DFT results

| Formula | Symmetry | Case | Functional | Remark | Result |
|---|---|---|---|---|---|
| Na3Ag2AuF6 | C2/m | - | SCAN0 | doubtful: it includes the strain energy of another functional's geometry | energy of mixing from NaAgF2 and NaAuF2 in the C2/m structure -15.57 meV/atom |
| Cd<sub>3</sub>BeS<sub>2</sub>Se<sub>2</sub> | R3m | -0.5% biaxial strain in the (10-10) plane | DFT-PBEsol | without LO-TO splitting | highest zone-center phonon frequency 591 cm⁻¹ |
| Al<sub>2</sub>Ga<sub>3</sub>As<sub>5</sub> | Imm2 | - | DFT-r2SCAN | - | volume 22.8 Å³ per atom |
| PtMn<sub>3</sub> | P4mm | - | MACE-MPA-0 (machine-learned potential) | not the ground state; doubtful | formation energy -0.20 eV per atom |